Computed values

HSE06 hybrid DFT gives SnNS3 (space group R-3) (-3.6% uniaxial strain along [11-20], other dimensions held) an electronic DOS in a window of about ±0.2 eV centered on the Fermi energy of 0.134 states/eV per atom.

DFT (PBEsol) gives FeCo2Ge (space group #123) (+1.6% equibiaxial strain in (001)) a cell length a of 3.993 Å, a lattice parameter c of 2.867 Å, a mass density of 8.948 g/cm3, a ⟨d_NN⟩ of 2.458 Å, a shortest bond length from Ge to its first coordination sphere of 2.458 Å and a maximum first-shell bond length around germanium of 2.458 Å.